r2SCAN with HSE06 band edges gives the TaN/InGaP2(001) contact (remark: this method failed a lab check: a barrier's change between two contacts on one III–V crystal; this method failed a lab check: a barrier's change between two nitrides or other such compounds on Si or Ge) a Schottky barrier to the conduction band of 0.89 eV and a Schottky barrier to the valence band of 0.85 eV.

r2SCAN meta-GGA predicts that the TiNi2Ga/N-terminated diamond(110) contact has an interfacial energy per unit area (γ_int) of 5.25 J m⁻².

r2SCAN with HSE06 band edges gives largely disordered Ru3Lu on amorphous HfO2 with 2 O/nm² between them (remark: a learned potential made the glass; doubtful) a Schottky barrier to the valence band of 3.955 eV.

r2SCAN+rVV10 predicts that Hf(0001) [P63/mmc] grown on Sb(0001) [R-3m] has a work of separation (WoS) of 1.78 J m⁻², a shortest nearest-neighbour distance across the interface of 2.77 Å and a ΔΦ (Hf relative to Sb) of 0.36 eV.

r2SCAN+rVV10 predicts that Fm-3m Ni(100) on P4/mmm MnPd(001) has a work of separation (WoS) of 4.09 J m⁻², a shortest nearest-neighbour distance across the interface of 2.36 Å and a ΔΦ (Ni relative to MnPd) of 0.60 eV.

r2SCAN+rVV10 gives ZnSnSb2(110) [I-42d]/CdZnTe2(112) [P-4m2] [zincblende (110)], coincidence cell 2 (remark: not checked against measurements) a valence band offset ΔEv (positive if lower in CdZnTe2) of 0.68 eV and a conduction band offset ΔEc (positive if lower in CdZnTe2) of -0.39 eV.

r2SCAN with HSE06 band edges gives the YRh/GaN(0001) contact (remark: this method failed its lab check) a Schottky barrier to the conduction band of 1.33 eV and a Schottky barrier to the valence band of 1.82 eV.

r2SCAN meta-GGA predicts that the EuSi2/Si(100) contact, with Sc segregation has an interfacial energy per unit area (γ_int) of 0.88 J m⁻².

r2SCAN+rVV10 predicts that V3B4(110) [Immm] grown on Ag(100) [Fm-3m] has a work of separation (WoS) of 2.35 J m⁻², a shortest nearest-neighbour distance across the interface of 2.20 Å and a ΔΦ (V3B4 relative to Ag) of 0.51 eV.

r2SCAN+rVV10 with HSE06 band edges gives Na3OCl(110) [Pm-3m]/ZrO2(100) [P42/nmc] a valence band offset ΔEv (positive if lower in ZrO2) of -0.26 eV and a conduction band offset ΔEc (positive if lower in ZrO2) of -2.29 eV.

r2SCAN meta-GGA predicts that the ScRh3/GaN(0001) contact has an interfacial energy per unit area (γ_int) of 1.07 J m⁻².

r2SCAN+rVV10 predicts that Nb(110) [Im-3m] grown on IrP3(110) [Im-3] (remark: this method failed a lab check: work of separation) has a work of separation (WoS) of 3.79 J m⁻².

r2SCAN meta-GGA predicts that the Gd/AlGaAs2(110) contact has an interfacial energy per unit area (γ_int) of -3.21 J m⁻².

r2SCAN with HSE06 band edges gives the WIr3/Si(111) contact (remark: this method failed its lab check) a Schottky barrier to the conduction band of 0.67 eV and a Schottky barrier to the valence band of 0.45 eV.

r2SCAN+rVV10 gives Nb4AlC3(0001) [P63/mmc] grown on Cu3Al(001) [Pmmn] a work of separation (WoS) of 3.91 J m⁻², a shortest nearest-neighbour distance across the interface of 2.49 Å and a ΔΦ (Nb4AlC3 relative to Cu3Al) of -0.23 eV.

r2SCAN+rVV10 gives Pm-3m LiTl(110) on P42/mnm TaO2(100) a work of separation (WoS) of 0.95 J m⁻², a shortest nearest-neighbour distance across the interface of 1.78 Å and a ΔΦ (LiTl relative to TaO2) of -0.83 eV.

r2SCAN+rVV10 with HSE06 band edges gives ZrO2(110) [Pca21]/PbSe(110) [Fm-3m] a valence band offset ΔEv (positive if lower in PbSe) of -3.01 eV.

r2SCAN+rVV10 with HSE06 band edges predicts that ScAlN2(010) [Pmc21] [wurtzite (10-10)]/Na2O(111) [Fm-3m] has a valence band offset ΔEv (positive if lower in Na2O) of 1.85 eV and a conduction band offset ΔEc (positive if lower in Na2O) of 2.46 eV.

r2SCAN+rVV10 gives SrHg(110) [Pm-3m] grown on AlGaN2(100) [Pmc21] [wurtzite (11-20)] a shortest nearest-neighbour distance across the interface of 2.52 Å and an interfacial dipole shift of -1.25 eV.

HSE06 hybrid DFT gives substitutional C on the Ge/Si site at the NiSi0.5Ge0.5(010)/Si0.5Ge0.5(001) interface (1.62×10¹⁴/cm²) (remark: another sort of site lies lower; an idealized interface; the same calculation in r2SCAN failed its lab check) a site energy when replacing silicon in the interior of Si0.5Ge0.5, with the main interface site taken as zero of 0.85 eV, an energy of the impurity replacing Si in the third atomic layer of Si0.5Ge0.5 with respect to the main interface site of 0.64 eV, a relative energy of the interface interstitial (main interface site as zero) of -0.20 eV, a relative energy E_rel at the silicon site in the 1st atomic plane of NiSi0.5Ge0.5 (main interface site taken as zero) of 0.00 eV and a site energy when replacing germanium in the interior of NiSi0.5Ge0.5, with the main interface site taken as zero of 1.98 eV.

dielectric-dependent PBE0 predicts that the a-HfO2/GaP heterojunction (remark: a learned potential made the glass; this method failed its lab check) has a theoretical forbidden gap width of the dielectric of 6.231 eV.

HSE06 hybrid DFT predicts that C in place of Si at the interface of Ti5Si3(10-11) on Si(001) (1.69×10¹⁴ per cm²) (remark: another sort of site lies lower; the contact is strongly strained; a lone dopant may differ; an idealized interface; the same calculation in r2SCAN failed its lab check) has an interfacial segregation energy (Si bulk reference) of -1.14 eV, an E_seg (relative to bulk Ti5Si3) of -1.41 eV and a relative solute energy in bulk Ti5Si3 (solute in bulk Si taken as zero) of 0.26 eV.

r2SCAN+rVV10 gives SrCu2O2(100) [I41/amd] grown on Rb2Se(111) [Fm-3m] a work of separation (WoS) of 0.70 J m⁻², a shortest nearest-neighbour distance across the interface of 2.22 Å and an interfacial dipole shift of 1.70 eV.

r2SCAN+rVV10 predicts that Mg(0001) on MgSiN2(100) (β-NaFeO2 structure) has an interfacial distance of 2.03 Å.

r2SCAN+rVV10 with HSE06 band edges gives WSe2(0001) [P63/mmc]/SrCO3(001) [Pnma] a valence band offset ΔEv (positive if lower in SrCO3) of 0.79 eV and a conduction band offset ΔEc (positive if lower in SrCO3) of -4.20 eV.

r2SCAN meta-GGA predicts that the Sr3Ni–a-ZrO2 interface (remark: a learned potential made the glass; this method failed a lab check: effective work function on HfO₂) has a Φm,eff of 3.536 eV.

r2SCAN+rVV10 gives Ta(110) [Im-3m] grown on CdGeAs2(110) [I-42d] (remark: this method failed a lab check: work of separation) a work of separation (WoS) of 2.97 J m⁻².

r2SCAN+rVV10 predicts that CaF2(110) [Fm-3m] grown on AgSbF6(110) [Ia-3] has a work of separation (WoS) of 0.47 J m⁻², a shortest nearest-neighbour distance across the interface of 2.21 Å and an interfacial dipole shift of -2.03 eV.

r2SCAN with HSE06 band edges gives La5Si3 on SiGe(001) a Schottky barrier to the conduction band of 0.41 eV and a Schottky barrier to the valence band of 0.62 eV.

r2SCAN+rVV10 gives Ti3InN(100) [Pm-3m] grown on HgCdTe2(001) [P-4m2] [zincblende (100)] (remark: this method failed a lab check: work of separation) a work of separation (WoS) of 1.87 J m⁻².

r2SCAN+rVV10 predicts that Pm-3m LaAlO3(110) on Fm-3m HfN(100) (remark: an idealized interface; this method failed its lab check) has an inverse interface capacitance 1/Ci (ions frozen) of 0.7 m²/F and a clamped-ion EOT penalty of 0.3 Å.

In the lab, VSi2 on Si shows a Schottky barrier for electrons of 0.64 eV (n-type, polycrystalline contact, (111) and (100) faces, XPS). r2SCAN with HSE06 band edges gives the VSi2/Si(111) contact (remark: this method failed its lab check) a Schottky barrier to the conduction band of 0.55 eV and a Schottky barrier to the valence band of 0.57 eV.